Calculated properties

| formula | space group | theory | result |
|---|---|---|---|
| Ba2MgAg4In3 | No. 115 | r²SCAN | interband ε2 (3 eV) 5.4; interband ε2 (5 eV) 4.7 |
| Sc2Pd3Si2 | Pbam | r²SCAN | states at the Fermi level per eV per atom of its element (Sc 3d) 0.42; states at the Fermi level per eV per atom of its element (Pd 4d) 0.13; states at the Fermi level per eV per atom of its element (Si 3p) 0.28 |
| C30H38O6 | No. 2 | r2SCAN+rVV10 | formation energy -0.2 eV per atom |
| MgRuGa5 | No. 123 | r²SCAN | interband ε2 (3 eV) 18; interband ε2 (5 eV) 8.3 |
| YPtSn | Pnma | r²SCAN | states at the Fermi level per eV per atom of its element (Y 4d) 0.56; states at the Fermi level per eV per atom of its element (Pt 5d) 0.19; states at the Fermi level per eV per atom of its element (Sn 5s) 0.028; states at the Fermi level per eV per atom of its element (Sn 5p) 0.35 |
| GeOSe | No. 9 | r²SCAN | quadrupole coupling size (O) 7.51 MHz; highest NQR line (O) 2.15 MHz; field gradient Vzz (Se) -42.3 ×10²¹ V/m²; field gradient's asymmetry (Se) 0.56 |
| Li3AtBr2 | No. 9 | r2SCAN+rVV10 | electrons per atom (filled shells, At 6p) 5.7; band centre from the valence band top (filled shells, At 6p) -0.71 eV; electrons per atom (filled shells, Br 4p) 5.7; band centre from the valence band top (filled shells, Br 4p) -2.17 eV |
| TmCo6Ge6 | No. 191 | r²SCAN | net moment without 4f moments 0.00 μB per formula unit |
| Ca3Au3Si | C2/m | r²SCAN | mean Bader basin volume (Ca) 14.5 Å³; mean Bader basin volume (Au) 33.5 Å³; mean Bader basin volume (Si) 19.8 Å³ |
| HgNi2F6 | No. 162 | r2SCAN+U | hole mass (in the ab plane) 4.7 m_e; hole mass (along c) 2.7 m_e |
| VNi2Ir8 | No. 12 | r²SCAN | plasma frequency 4.02 eV; rms Fermi velocity 3.01 ×10⁵ m/s; resistivity times mean free path 10.1 ×10⁻¹⁶ Ω m²; lowest plasma frequency 3.85 eV; highest plasma frequency 4.28 eV; resistivity times mean free path along best axis 9.11 ×10⁻¹⁶ Ω m² |
| ZrTi4Co5 | P4/mmm | r²SCAN | log moment slope with log volume 1.93; hydrostatic bulk modulus 153 GPa |
| CrMnPtGa | No. 216 | r²SCAN | log moment slope with log volume 0.85; hydrostatic bulk modulus 125 GPa |
| Li2LaTcN4 | No. 31 | r²SCAN | formation energy -0.9 eV per atom |
| KZnBr3·2H2O | No. 14 | r²SCAN | quadrupole coupling size (Zn) 4.60 MHz; highest NQR line (Zn) 1.22 MHz |
| Ba4Al5 | No. 194 | r²SCAN | magnetisation 0.034 T; spin polarisation at Fermi level -25 % |